r²SCAN+rVV10 run on Pnna BiTaO4(010) on Fm-3m ZrO2(110) finished: work of separation = 1.31 J/m², shortest distance across = 2.10 Å, interface dipole = -0.728 eV
r²SCAN+rVV10 run on Pnnm In4Te3(100) covered by F-43m GaN(110), lattice match 2 finished: work of separation = 1.19 J/m², shortest distance across = 2.23 Å, interface dipole = -0.456 eV
r²SCAN+rVV10 run on P21/m Pt6Si5(001) on Pbcn W2C(101) finished: work of separation = 4.60 J/m², shortest distance across = 2.14 Å, contact potential = 0.904 eV
r²SCAN+rVV10 run on Pnma BaCl2(100) covered by Pnma NiSi(001) (remark: this method failed a lab check: work of separation) finished: work of separation = 0.526 J/m²
r²SCAN+rVV10 run on Pnnm InS(101) on I-42d AgAlSe2(103) finished: work of separation = 0.506 J/m², shortest distance across = 2.25 Å, interface dipole = -1.12 eV
r²SCAN+rVV10 run on Fm-3m VN(100) covered by R-3m LiPb(11-20) finished: work of separation = 1.00 J/m², shortest distance across = 2.04 Å, contact potential = 0.00656 eV
r²SCAN+rVV10 run on C2/m TaSb2(10-1) covered by Pm-3m CuAu3(111), lattice match 2 finished: work of separation = 1.39 J/m², shortest distance across = 2.63 Å, contact potential = 0.246 eV
r²SCAN+rVV10 run on Fm-3m Ca(110) covered by Fm-3m Co2MnAl(110) finished: work of separation = 2.08 J/m², shortest distance across = 2.72 Å, contact potential = 2.00 eV
r²SCAN+rVV10 run on Fm-3m SrF2(111) covered by Fm-3m Au(110), lattice match 3 (remark: this method failed a lab check: work of separation) finished: work of separation = 0.458 J/m²
r²SCAN+rVV10 run on Fm-3m Pt(100) on I41/amd Mo2N(001), fit 3 finished: work of separation = 4.32 J/m², shortest distance across = 2.50 Å, contact potential = 2.05 eV
r²SCAN+rVV10 run on F-43m CdS(110) covered by F-43m TiPtGe(110) finished: work of separation = 2.03 J/m², shortest distance across = 2.48 Å, interface dipole = -0.200 eV
r²SCAN+rVV10 run on Fm-3m HfO2(110) covered by Fm-3m NaI(110), lattice match 2 finished: work of separation = 0.722 J/m², shortest distance across = 2.25 Å, interface dipole = 0.881 eV